SnZnO$_2$ [#99] by vdW-DF-cx => E$_f$ -1.2 eV atom⁻¹
In3AlSb4 [Cm], Cm order with 42% unlike pairs by DFT-PBEsol => E$_f$ -0.1 eV atom⁻¹
MgGe$_2$TeO$_6$ [#225] by DFT (r2SCAN) => E$_f$ -1.2 eV atom⁻¹
Si$_4$Ge$_3$Sn [#156] by DFT (r2SCAN) (remark: doubtful: it includes the strain energy of another functional's geometry) => E$_f$ 0.1 eV atom⁻¹
InAg$_7$O$_4$ [#12] by revPBE (remark: doubtful: it includes the strain energy of another functional's geometry) => E$_f$ -0.1 eV atom⁻¹
Hf$_5$TiC$_2$N$_4$ [#164] by MACE-MPA-0 (machine-learned potential) => E$_f$ -1.5 eV atom⁻¹
Ni$_3$Ag$_3$Sn$_2$ [#6] by DFT-PBEsol (remark: doubtful: it includes the strain energy of another functional's geometry) => E$_f$ 0.0 eV atom⁻¹
Fe$_6$Al$_2$SnSi$_3$ [#156] by PET-OMat-S (machine-learned potential) => E$_f$ -0.2 eV atom⁻¹